Calculated properties

monoclinic AgGa<sub>15</sub>Ge<sub>4</sub>Sb<sub>8</sub>Te<sub>4</sub> (space group Cm, no. 8)
functional: r2SCAN+rVV10
formation energy: -0.16 eV/atom

monoclinic ScSe<sub>2</sub>Br (space group P2<sub>1</sub>/m, no. 11)
functional: vdW-DF-cx
formation energy: -1.24 eV/atom

FeCo8 (space group I4/mmm)
functional: r2SCAN+rVV10
formation energy: -0.05 eV/atom

Sc17Ir6AsO36 (space group P1)
functional: r2SCANh
formation energy: -2.95 eV/atom

Sn6SiO8 (space group F-43m)
functional: r2SCAN+rVV10
formation energy: -1.72 eV/atom

rhombohedral YThZn<sub>17</sub> (space group R3m, no. 160)
functional: DFT-r2SCAN
formation energy: -0.27 eV/atom

tetragonal ordered CaTe<sub>0.5</sub>S<sub>0.5</sub> (space group I-42d, no. 122)
functional: r2SCAN+rVV10
formation energy: -1.91 eV/atom

Y2Ir2Cu (space group Immm)
functional: DFT-r2SCAN
formation energy: -0.71 eV/atom

hexagonal Zr<sub>2</sub>TiN (space group P6<sub>3</sub>/mmc, no. 194)
functional: DFT-r2SCAN
formation energy: -0.92 eV/atom

orthorhombic LuRuB<sub>2</sub> (space group Pnma, no. 62)
functional: DFT-r2SCAN
formation energy: -0.71 eV/atom

orthorhombic LiCaAs (space group Pnma, no. 62)
functional: DFT-HSE06
formation energy: -1.17 eV/atom

monoclinic Sr<sub>2</sub>Nb<sub>16</sub>PO<sub>28</sub> (space group Pm, no. 6), no spin
functional: DFT-r2SCAN
formation energy: -2.61 eV/atom

AlTa2O6 (space group P42/mnm)
functional: DFT-r2SCAN
formation energy: -3.07 eV/atom

CsCl-type ScMg
functional: DFT-r2SCAN
formation energy: -0.04 eV/atom

rhombohedral RbPd<sub>2</sub>Te<sub>3</sub> (space group R-3m, no. 166)
functional: DFT-r2SCAN
formation energy: -0.64 eV/atom

cubic TiV<sub>3</sub>N<sub>4</sub> (space group Pm-3m, no. 221), no spin
functional: DFT-r2SCAN
formation energy: -1.35 eV/atom